First-principles data

Formula  Case  Method  Remark  Result
bare Mo(110)  reaction C4H7O* → C3H7* + CO* at a full inhibitor layer of butanoic acid (bound by nPrCOOH → C4H7O* + O* + ½ H2; 3.9 per nm²), 1.54 nm² cell  r²SCAN+rVV10  -  transition-state distance of the cleaved C-C bond 2.26 angstrom; lower limit of the transition-state imaginary frequency 160 cm-1; zero-point energy correction to the activation energy -0.06 eV
4H-SiC(000-1) with H on all other sites  reaction C2H4(g) → C2H4* (addition to dangling bonds; one C atom bonds to each site) at two neighbouring top atoms (bare C and bare C), 0.98 nm² cell  r²SCAN+rVV10  its electronic state is in doubt  C-C distance at the transition state (a bond that the reaction forms, shorter of two) 2.68 Å; C-C distance at the transition state (a bond that the reaction forms, longer of two) 2.69 Å; lower limit of the transition-state imaginary frequency 105 cm-1